compound	space group	case	method	remark	net moment [μB/atom]
Fe2Al	I41/amd	-	HISS	-	1.83
(010) orthorhombic Pt$_6$Co$_5$W surface	Cmmm	11.3-Å-thick slab	r2SCAN meta-GGA	-	0.84
hexagonal CoRu$_2$	P$\bar{6}$m2	-	r2SCAN meta-GGA	-	0.54
Sn2MoHfSe8	C2/m	nanosheet, 1L	DFT (PBEsol)	not the ground state	0.00